According to r2SCAN+rVV10, the ligand transfer F* + SOCl2 → Cl* + SOFCl, which hands Cl to a top In atom (originally bonded to 3 O and 3 F) on fluorinated bixbyite In2O3(111), with 3.4 F per nm² (1.78 nm² cell) (remark: this method missed its lab check on barriers; a higher saddle may lie on the way; the barrier may be largely the molecule's release from another site; the reagent may bind far more strongly at the surface's O) has an E(TS) − E(adsorbed state) of 1.35 eV.
According to HSE06-D3(BJ)//r2SCAN+rVV10, the etch step (*Si)2(*SiH)SiF + HF(g) + H2O(g) → (*Si)2SiF2 + *SiH2 + H2O(g) (HF breaking the Si-Si dimer bond, with H2O as the proton's relay; doped with As; As in place of a subsurface Si, two bonds from the site) on Si(100)-(2×1), with one H on each dimer atom (1.18 nm² cell) (remark: r2SCAN+rVV10 missed its lab check on barriers; a higher saddle may lie on the way; a state is metallic, and so sensitive to the k-mesh; for very heavy doping, and the dopant's effect is uncertain by about 0.1 eV; its electronic state is in doubt; the saddle covers only part of the step) has an E_act (adsorbed reactants → TS) of 1.23 eV.
According to HSE06-D3(BJ)//r2SCAN+rVV10, the reaction Ta-O-H* + ZnEt2 → Ta-O-ZnEt* + C2H6 (next cycle's ligand exchange; following O-H* + TaCl5 → O-TaCl4* + HCl and then O-TaCl4* + H2O → O-TaCl3(OH)* + HCl and then O-TaCl3(OH)* + H2O → O-TaCl2(OH)2* + HCl and then O-TaCl2(OH)2* + H2O → O-TaCl(OH)3* + HCl and then O-TaCl(OH)3* + H2O → O-Ta(OH)4* + HCl; the grafted Ta is bonded to one O and one OH of the surface) on α-cristobalite SiO2(101) with 4.9 single silanols per nm² (1.63 nm² cell) (remark: r2SCAN+rVV10 missed its lab check on barriers) has an E_act (adsorbed reactants → TS) of 0.29 eV, a ΔETS (vs. separated reactants) of -0.47 eV, a reverse activation energy from an intermediate of 1.33 eV and an overall energy barrier including desorption (largest rise from any state to a subsequent one) of 0.29 eV.
According to r2SCAN+rVV10, the etch step (*Ge)(*Si)GeCl2 + Cl(g) → (*Ge)GeCl3 + *Si• (Cl• breaking the Ge-Si back bond, from the Ge side; once the site has reacted with 1 Cl2) on Cl-terminated Si0.5Ge0.5(100)-(2×1) surface with one Cl per dimer atom (at a site where one Ge atom starts bonded to Cl at 2.18, Cl at 2.27, Si at 2.44, Ge at 2.53 Å, 1.22 nm² cell) (remark: this method missed its lab check on barriers; includes the strain of a crowded layer; one random arrangement of the alloy; semilocal DFT tends to lower or remove radicals' barriers; the path was followed in a higher electronic state; the saddle may be that of another motion) has an E(TS) − E(adsorbed state) of 0.31 eV and an activation barrier in the reverse direction of 2.12 eV.